ordered GaAs<sub>0.5</sub>Sb<sub>0.5</sub>(100) surface (Pmn2<sub>1</sub>), t<sub>film</sub> = 4.2 Å by HISS -> ionization potential 5.7 eV